Simulation summary

formula, theory, remark, result
one Pd atom on substrate-free monolayer 1H-MoTe2 with an isolated O_Te point defect in the top Te sublayer, RPBE on r2SCAN+rVV10 geometries, not checked against measurements, barrier to pass through the sheet from where it lands (from above) 1.49 eV; barrier to pass through the sheet from where it lands (from below) 1.74 eV
"isolated Pd adatom on free-standing 1H-phase monolayer MoS2 with one S vacancy in the top surface, strained biaxially by +4% (tensile)", r2SCAN+rVV10, "not checked against measurements; from below, a trap on the path costs more to leave", barrier to pass through the sheet from where it lands (from above) 3.70 eV; barrier to pass through the sheet from where it lands (from below) 1.72 eV
one Ti atom on free-standing pristine monolayer 1H-NbS2, r2SCAN+rVV10 on rev-vdW-DF2 geometries, "not checked against measurements; noisy, as this method makes the sheet falsely magnetic", barrier to pass through the sheet from where it lands 3.45 eV
one Ru atom on substrate-free monolayer 1H-MoS2 with an isolated O_S point defect in the top S sublayer, RPBE on r2SCAN+rVV10 geometries, not checked against measurements; assumes that the spin changes freely, barrier to pass through the sheet from where it lands (from above) 3.00 eV; barrier to pass through the sheet from where it lands (from below) 3.46 eV
single Ag adatom on freestanding single-layer h-BN with an N-centred tetravacancy (central N and its three neighbours removed), r2SCAN+rVV10, not checked against measurements; leaving the opening costs more, barrier to pass through the sheet from where it lands 0.04 eV
single Pt atom on freestanding GaS monolayer with one S vacancy in the top S layer, RPBE on r2SCAN+rVV10 geometries, not checked against measurements; the path crosses beside the opening; a trap on the path costs more to leave, barrier to pass through the sheet from where it lands (from above) 3.45 eV; barrier to pass through the sheet from where it lands (from below) 0.81 eV
single Co atom on freestanding pristine monolayer MoTe2 in the 1H phase, r2SCAN+rVV10, not checked against measurements; a trap on the path costs more to leave, barrier to pass through the sheet from where it lands 0.91 eV
isolated Re atom on suspended single-layer h-BN containing a hexavacancy whose 6 edge atoms are each passivated by one H, HSE06+rVV10 on r2SCAN+rVV10 geometries, not checked against measurements; the path didn't fully converge; a trap on the path costs more to leave, barrier to pass through the sheet from where it lands 0.25 eV
single Sb atom on freestanding 1H-WS2 monolayer with one S vacancy in the top S layer, r2SCAN+rVV10, not checked against measurements, barrier to pass through the sheet from where it lands (from above) 7.96 eV; barrier to pass through the sheet from where it lands (from below) 5.19 eV
one Mo atom on free-standing intact monolayer h-BN under 4% biaxial tension, HSE06+rVV10 on r2SCAN+rVV10 geometries, not checked against measurements; assumes that the spin changes freely, barrier to pass through the sheet from where it lands 4.77 eV
"single Au atom on Se-deficient freestanding monolayer 1T-PtSe2, with a closest pair of Se atoms removed from the top and bottom surfaces", rev-vdW-DF2 on r2SCAN+rVV10 geometries, not checked against measurements; leaving the opening costs more, barrier to pass through the sheet from where it lands 1.82 eV
Na/1H-MoS2 free-standing monolayer with a four-S vacancy cluster made of two adjacent empty columns (one Na atom), rev-vdW-DF2 on r2SCAN+rVV10 geometries, not checked against measurements, barrier to pass through the sheet from where it lands 3.99 eV
isolated Sn atom on a suspended pristine 1T-HfS2 monolayer, r2SCAN+rVV10, not checked against measurements; assumes that the spin changes freely, barrier to pass through the sheet from where it lands 4.34 eV
single Ni atom on freestanding 1H-MoTe2 monolayer with one Te vacancy in the top Te layer, RPBE on r2SCAN+rVV10 geometries, not checked against measurements, barrier to pass through the sheet from where it lands (from above) 0.98 eV; barrier to pass through the sheet from where it lands (from below) 0.17 eV
one In atom on free-standing monolayer 1H-WSe2 with two neighbouring empty Se columns, HSE06+rVV10 on r2SCAN+rVV10 geometries, "not checked against measurements; the highest hop lies on one face, not in the crossing; leaving the opening costs more", barrier to pass through the sheet from where it lands 1.01 eV
one W atom on free-standing monolayer 1H-WS2 with a vacancy of one W and all its six S neighbours, HSE06+rVV10 on r2SCAN+rVV10 geometries, not checked against measurements; the empty opening is metastable; assumes that the spin changes freely; leaving the opening costs more, barrier to pass through the sheet from where it lands 0.41 eV
one calcium atom on free-standing monolayer 1H-WS2 with a vacancy of one tungsten and three of its sulfur neighbours (cut from the upper face), r2SCAN+rVV10, not checked against measurements; leaving the opening costs more, barrier to pass through the sheet from where it lands (from above) 1.20 eV; barrier to pass through the sheet from where it lands (from below) 1.16 eV
single Pb atom on freestanding 1H-phase TaS2 monolayer with two S vacancies on opposite faces at nearest sites, r2SCAN+rVV10 on rev-vdW-DF2 geometries, "not checked against measurements; noisy, as this method makes the sheet falsely magnetic", barrier to pass through the sheet from where it lands 2.73 eV
one antimony atom on an unsupported 1T-phase ZrS2 monolayer with one sulfur vacancy on the upper side, rev-vdW-DF2 on r2SCAN+rVV10 geometries, not checked against measurements; may not be converged, barrier to pass through the sheet from where it lands (from above) 3.35 eV; barrier to pass through the sheet from where it lands (from below) 1.73 eV
single In atom on freestanding InSe monolayer with one Se vacancy in the top Se layer, HSE06+rVV10 on r2SCAN+rVV10 geometries, not checked against measurements, barrier to pass through the sheet from where it lands (from above) 1.47 eV; barrier to pass through the sheet from where it lands (from below) 1.52 eV
single Ti atom on free-standing graphene with an O-doped divacancy (4 rim C atoms replaced by O), r2SCAN+rVV10, not checked against measurements; leaving the opening costs more, barrier to pass through the sheet from where it lands 0.36 eV
"one Ga atom on free-standing monolayer 1H-WSe2 with two Se vacancies, one in each face and as close as they can be", rev-vdW-DF2 on r2SCAN+rVV10 geometries, not checked against measurements, barrier to pass through the sheet from where it lands 2.50 eV
single Ga atom on freestanding pristine monolayer MoTe2 in the 1H phase, r2SCAN+rVV10, not checked against measurements, barrier to pass through the sheet from where it lands 2.08 eV
Pd adatom on free-standing monovacancy graphene (one C atom missing), r2SCAN+rVV10, not checked against measurements; leaving the opening costs more, barrier to pass through the sheet from where it lands 3.29 eV
isolated Ca atom on suspended single-layer h-BN containing a hexavacancy whose 6 edge atoms are each passivated by one H, rev-vdW-DF2 on r2SCAN+rVV10 geometries, not checked against measurements, barrier to pass through the sheet from where it lands 1.47 eV
"single Na atom on S-deficient freestanding monolayer 1T-TiS2, with a closest pair of S atoms removed from the top and bottom surfaces", RPBE on r2SCAN+rVV10 geometries, not checked against measurements; the empty opening is metastable; assumes that the spin changes freely, barrier to pass through the sheet from where it lands 1.97 eV
"one Au atom on free-standing monolayer 1H-MoS2 with a 21.8° tilt boundary of pentagons and heptagons, with Mo-Mo bonds", RPBE on r2SCAN+rVV10 geometries, not checked against measurements, barrier to pass through the sheet from where it lands 2.49 eV
one aluminum atom on an unsupported 1T-phase SnS2 monolayer with one sulfur vacancy on the upper side, rev-vdW-DF2 on r2SCAN+rVV10 geometries, "not checked against measurements; may not be converged; a trap on the path costs more to leave; from below, a trap on the path costs more to leave; the highest hop lies on one face, not in the crossing", barrier to pass through the sheet from where it lands (from above) 0.62 eV; barrier to pass through the sheet from where it lands (from below) 2.45 eV
one Cr atom on free-standing monolayer 1H-WSe2 with two neighbouring empty Se columns, r2SCAN+rVV10, not checked against measurements; assumes that the spin changes freely; leaving the opening costs more, barrier to pass through the sheet from where it lands 1.29 eV
"one Hf atom on an ideal, vacancy-free hexagonal bilayer SiO2 film (free-standing)", rev-vdW-DF2 on r2SCAN+rVV10 geometries, not checked against measurements; a trap on the path costs more to leave; assumes that the spin changes freely, barrier to pass through the sheet from where it lands 1.84 eV
one Pt atom on free-standing monolayer graphene with a single C vacancy at 4% biaxial stretching, RPBE on r2SCAN+rVV10 geometries, not checked against measurements; leaving the opening costs more, barrier to pass through the sheet from where it lands 1.75 eV
one Na atom on free-standing monolayer 1H-MoTe2 with O in place of one Te of the upper face, HSE06+rVV10 on r2SCAN+rVV10 geometries, not checked against measurements; a lower path may be missing, barrier to pass through the sheet from where it lands (from above) 4.04 eV; barrier to pass through the sheet from where it lands (from below) 3.48 eV